Computed values

compound	symmetry	case	method	result
LaCu4P3	P4/mmm	As substituting for P (4-fold site), 1 in 12	r2SCAN	energy of substitution 0.2 eV
GaAu2CaGe	P4/nmm	neutral gold-on-germanium antisite defect, 30-atom simulation cell	rMS-RPBEl	N(E) within ~0.4 eV of E_F 0.403 states/eV per atom